Simulation summary

| compound | space group | theory | result |
|---|---|---|---|
| tetragonal Ga1 Te4 Zn2 | No. 121 | r2SCAN+rVV10 | Te 5s-band center vs. EF (occupied states) -10.78 eV; Te 5p PDOS per atom integrated over occupied states 4.6; Te 5p-band center vs. EF (occupied states) -2.14 eV |
| Cu3AsSeS3 | Cm | r2SCAN | Se 4p-band center vs. EF (occupied states) -3.86 eV; S 3p PDOS per atom integrated over occupied states 4.7; S 3p-band center vs. EF (occupied states) -4.52 eV |
| CaLaPd2P2 | P-3m1 | r2SCAN | P 3p-band center vs. EF (occupied states) -2.99 eV |
| La2Ni3CuP4 | P-4m2 | r2SCAN | Cu 3d-band center vs. EF (occupied states) -3.61 eV; P 3p PDOS per atom integrated over occupied states 3.7; P 3p-band center vs. EF (occupied states) -4.21 eV |
| monoclinic Br8 Mn1 Na1 Pb2 | No. 10 | r2SCAN+U+rVV10 | Br 4p-band center vs. EF (occupied states) -1.76 eV |
| orthorhombic Co3 P2 Yb1 | No. 59 | r2SCAN | P 3p-band center vs. EF (occupied states) -5.09 eV |
| tetragonal La5 Sr1 Te8 | No. 82 | r2SCAN+rVV10 | Te 5p-band center vs. EF (occupied states) -3.78 eV |
| CeCo2P2 | I4/mmm | r2SCAN | P 3p-band center vs. EF (occupied states) -4.86 eV |
| trigonal As2 Eu1 Mn2 | No. 164 | r2SCAN | As 4s-band center vs. EF (occupied states) -11.46 eV; As 4p PDOS per atom integrated over occupied states 4.2; As 4p-band center vs. EF (occupied states) -3.36 eV |
| SrLaSeS | R3m | r2SCAN+rVV10 | S 3p-band center vs. EF (occupied states) -4.51 eV |
| Th3P4-type La3Te4 | - | r2SCAN+rVV10 | Te 5p-band center vs. EF (occupied states) -3.86 eV |
| Cs3Cd2PuBr9 | P-3m1 | r2SCAN+U | Pu 5f-band center vs. EF (occupied states) -1.38 eV; Br 4p PDOS per atom integrated over occupied states 5.6; Br 4p-band center vs. EF (occupied states) -4.31 eV |
| orthorhombic Eu1 Fr1 Mn1 Se3 | No. 63 | r2SCAN+rVV10 | Se 4p-band center vs. EF (occupied states) -2.10 eV |
| orthorhombic As3 Bi1 La4 | No. 47 | r2SCAN+rVV10 | Bi 6p-band center vs. EF (occupied states) -1.52 eV; As 4s PDOS per atom integrated over occupied states 1.6; As 4s-band center vs. EF (occupied states) -9.64 eV; As 4p PDOS per atom integrated over occupied states 3.9; As 4p-band center vs. EF (occupied states) -1.69 eV |
| Sc2SnC MAX phase | - | r2SCAN | C 2p-band center vs. EF (occupied states) -2.19 eV |
| monoclinic Cl6 Hg3 Pa1 S2 | No. 12 | r2SCAN+rVV10 | S 3p-band center vs. EF (occupied states) -4.23 eV; Cl 3p PDOS per atom integrated over occupied states 5.4; Cl 3p-band center vs. EF (occupied states) -4.08 eV |
| tetragonal Cu2 Si1 Te4 | No. 121 | r2SCAN+rVV10 | Te 5p-band center vs. EF (occupied states) -2.85 eV |
| monoclinic Nb1 S3 Se1 W1 | No. 6 | r2SCAN+rVV10 | S 3p-band center vs. EF (occupied states) -3.33 eV |
| Y4ZrSb5 | I4/m | r2SCAN+rVV10 | Sb 5p-band center vs. EF (occupied states) -2.81 eV |
| rhombohedral Ce3 K3 Mg1 S8 | No. 166 | r2SCAN+rVV10 | S 3p-band center vs. EF (occupied states) -2.34 eV |
| tetragonal As3 Ca2 In1 Rh4 | No. 115 | r2SCAN | As 4s-band center vs. EF (occupied states) -12.03 eV; As 4p PDOS per atom integrated over occupied states 3.7; As 4p-band center vs. EF (occupied states) -4.35 eV |
| In3Cr2Cl7 | C2/m | r2SCAN+U+rVV10 | Cl 3p-band center vs. EF (occupied states) -4.59 eV |
| monoclinic Ge1 La4 Sb1 Te2 | No. 10 | r2SCAN+rVV10 | Te 5s-band center vs. EF (occupied states) -11.84 eV; Te 5p PDOS per atom integrated over occupied states 4.5; Te 5p-band center vs. EF (occupied states) -3.59 eV |
| orthorhombic Sb2 Se1 Sn4 Te1 | No. 42 | r2SCAN+rVV10 | Se 4p-band center vs. EF (occupied states) -3.51 eV |
| LiYCu2As2 | P-3m1 | r2SCAN | As 4p-band center vs. EF (occupied states) -3.96 eV |
| orthorhombic Cu1 La1 P2 | No. 42 | r2SCAN | P 3p-band center vs. EF (occupied states) -3.25 eV |
| monoclinic C1 Mn1 Mo1 Si2 Y2 | No. 8 | r2SCAN | Si 3p-band center vs. EF (occupied states) -3.13 eV; C 2p PDOS per atom integrated over occupied states 3.2; C 2p-band center vs. EF (occupied states) -3.51 eV |
| orthorhombic Ag2 As1 S1 Se2 | No. 36 | r2SCAN+rVV10 | Se 4p-band center vs. EF (occupied states) -2.89 eV; S 3p PDOS per atom integrated over occupied states 4.5; S 3p-band center vs. EF (occupied states) -3.55 eV |
| monoclinic Cr1 Ge1 Te3 Tl1 | No. 11 | r2SCAN+rVV10 | Ge 4s-band center vs. EF (occupied states) -8.18 eV; Ge 4p PDOS per atom integrated over occupied states 2.4; Te 5s PDOS per atom integrated over occupied states 1.8; Te 5s-band center vs. EF (occupied states) -11.42 eV; Te 5p PDOS per atom integrated over occupied states 4.3; Te 5p-band center vs. EF (occupied states) -2.91 eV |
| rhombohedral As3 La8 S1 Se4 | No. 166 | r2SCAN+rVV10 | As 4p-band center vs. EF (occupied states) -2.68 eV; Se 4p PDOS per atom integrated over occupied states 4.5; Se 4p-band center vs. EF (occupied states) -4.27 eV; S 3p PDOS per atom integrated over occupied states 4.5; S 3p-band center vs. EF (occupied states) -4.55 eV |
| EuPtSb | Pnma | r2SCAN | Sb 5s-band center vs. EF (occupied states) -9.96 eV; Sb 5p PDOS per atom integrated over occupied states 3.4; Sb 5p-band center vs. EF (occupied states) -3.39 eV |
| BiCuIn4Se8 | R3m | r2SCAN+rVV10 | In 5s-band center vs. EF (occupied states) -6.25 eV; In 5p PDOS per atom integrated over occupied states 1.6; Se 4p PDOS per atom integrated over occupied states 4.6; Se 4p-band center vs. EF (occupied states) -2.71 eV |